{"formula": "amorphous In-Ga-O with In:Ga = 3:1", "case": "O atom (of a hydroxyl; neighbours Ga at 1.97 Å (which has 5 O), In at 2.13 Å (4 O), In at 2.60 Å (6 O); H at 0.988 Å; 0.99 Å from the defect) at interstitial H (charge +1; as a hydroxyl; nearest metals Ga at 2.5 Å, In at 2.6 Å, In at 2.9 Å, In at 3.0 Å and In at 3.1 Å)", "xc": "HSE06 ΔSCF on r²SCAN geometries", "remark": "a learned potential made the glass; without the cell's charged background, about 0.2 eV higher per unit of positive charge", "O 1s core-level binding energy shift relative to the O average in the defect-free film [eV]": 2.02}
{"formula": "amorphous ZrB₂ with one Zr atom replaced by Pd", "case": "avg. over sites", "xc": "RPBE on r²SCAN geometries", "remark": "not checked against measurements; a learned potential made the glass; some hops differ from the host atom's; sites were chosen for an easy hop of the host's atom", "defect-pair binding energy with a neighbouring V_Zr (positive: attractive, negative: repulsive) [eV]": 0.26}
{"formula": "Si₂Cl₆ adsorbed on the clean GaN(101̄0) surface", "case": "coverage 1.01 per nm², reacted: split into Si2Cl4 (on Ga and N) and 2 × Cl (on Ga), 2 Si-Cl bonds opened", "xc": "RPBE-D3//r²SCAN+rVV10", "remark": "not checked against measurements; other products may be lower", "reactive adsorption energy from the gas (negative if exothermic) [eV]": -4.52}
{"formula": "baddeleyite (zirconium dioxide)", "case": "Ge-on-Zr substitution next to the O self-interstitial (Ge_Zr–Oᵢ), charge +1, spin 1/2, about C1 symmetry, nucleus: Zr with 8 O at 2.07 to 2.83 Å, 2.21 Å from the atom with the most spin", "xc": "PBEsol on HSE06 geometries", "e²qQ/h (⁹¹Zr) [MHz]": 26.7, "Voronoi spin population of the atom [electrons]": 0.000}
{"formula": "reaction IrCp(CO)2* → Ir(CO)2* + (Cp)* on Ir(111) precovered with 3.7 NH per nm²", "case": "periodic surface cell of 1.61 square nanometres", "xc": "harmonic transition-state theory on rev-vdW-DF2", "remark": "this method missed its lab check on clean surfaces' barriers; an adsorbate's ring lies on the surface, and has nearly left its metal; the layer has a lower arrangement that the search missed; the search may have missed a lower arrangement of the layer; may be too fast, as any rise to the separated fragments isn't counted", "log10(k1/s⁻¹), forward step, T = 200 °C": 9.3, "log10(k1/s⁻¹), forward step, T = 300 °C": 10.1, "log10(k1/s⁻¹), forward step, T = 400 °C": 10.7}
{"formula": "MnCl2(10-14)", "case": "reaction Mn(NMe2)* + Cl* + HNMe2(g) → Mn(NMe2)2* + HCl(g) at a top Mn atom (originally bonded to 5 Cl), 1.58 nm² cell", "xc": "rev-vdW-DF2//r²SCAN+rVV10", "remark": "not checked against measurements", "ligand uptake energy (negative = exothermic) [eV]": 1.07}
{"formula": "ordered AlSb₀.₇₅As₀.₂₅", "sg": "P4̄3m", "case": "Br-on-Sb substitution (Br_Sb), chemically ordered alloy", "xc": "r²SCAN+rVV10 with HSE06 band edges", "remark": "spin-orbit coupling matters here, and is left out", "(2+/0) level relative to the valence band maximum [eV]": 0.91, "(2+/0) level's depth below the conduction band minimum [eV]": 0.52}
{"formula": "NbSi2", "sg": "P6222", "case": "Au migration by the vacancy mechanism, on Si's site, paired with a vacancy of Si", "xc": "RPBE on r²SCAN geometries", "remark": "not checked against measurements; activation energies built on it missed their lab check", "diffusion barrier along [001] [eV]": 0.83, "upper bound on the migration barrier for three-dimensional diffusion [eV]": 1.01, "maximum saddle-point energy of the dopant-moving jumps, with the lowest dopant–vacancy pair as zero [eV]": 0.62}
{"formula": "SiO₂/GaN stack with interfaces on the polar GaN faces", "case": "Ga atom (bonded to 2 N at 2.18 to 2.21 Å with an angle of 94°; 2.6 Å from the defect's centre; 0.2 Å into the GaN from the interface at the Ga face (0001) of GaN) at an N vacancy with added O (charge -1; 1.4 Å into the GaN from the interface at the Ga face (0001) of GaN) in a stack", "xc": "HSE06 hybrid DFT", "remark": "one small model of the interface", "IAO partial charge on Ga in the ground state [e]": 0.40}
{"formula": "β-gallium(III) oxide", "case": "Li-on-Ga substitution next to a Li-on-Ga substitution (Li_Ga–Li_Ga), charge -1, spin 1/2, on the Ga site with 4 O at a mean 1.84 Å and the Ga site with 4 O at a mean 1.84 Å, about C2 symmetry, nucleus: Ga with 4 O at 1.83 to 1.86 Å, 1.84 Å from the atom with the most spin, mean of 2 alike", "xc": "DD-PBE0 on HSE06 geometries", "remark": "the isotropic part lacks core polarization", "⁶⁹Ga isotropic hyperfine coupling [MHz]": -66.0, "axial hyperfine coupling constant b of ⁶⁹Ga (with A∥ = a + 2b) [MHz]": 1.24}
{"formula": "wurtzite AlN", "sg": "P63mc", "case": "Ga on Al's site next to interstitial H, charge 0, spin 1/2, about Cs symmetry, nucleus: Al with 4 N at 1.90 to 1.92 Å and 1 H at 1.97 Å, 1.97 Å from the atom with the most spin, mean of 2 alike", "xc": "HSE06 hybrid DFT", "remark": "this charge is never the stable one; the isotropic part lacks core polarization", "a_iso(²⁷Al) [MHz]": -13.2, "axial part b of the aluminum-27 hyperfine interaction (A∥ = A_iso + 2b) [MHz]": 1.35}
{"formula": "4H-SiC(0001̄) fully terminated with H, one per surface C atom", "case": "etch step (*Si)3CH + Br(g) → (*Si)3C• + HBr(g) (Br• taking H), in-plane supercell area: 0.98 nm2", "xc": "r²SCAN+rVV10", "remark": "not checked against measurements; on the hexagonally stacked one of this polytype's two terraces; the gas has taken charge in one state, which semilocal DFT tends to put too low; without the halogen atom's spin-orbit coupling", "reactant adsorption energy before reaction (negative means binding) [eV]": -0.94}